Calculated properties

1. scandium aluminate (ScAlO3) (Pmc21): r2SCAN hole conductivity effective mass (directional harmonic mean) 1.023 m_e
2. In2GaB2As5 (Cm): r2SCAN hole conductivity effective mass (directional harmonic mean) 0.114 m_e, highest Γ-point phonon frequency of the simulation cell 561.3 cm-1, enthalpy of mixing ΔH_mix from the Cm end members GaB4As5 and GaIn4As5 181.3 meV/atom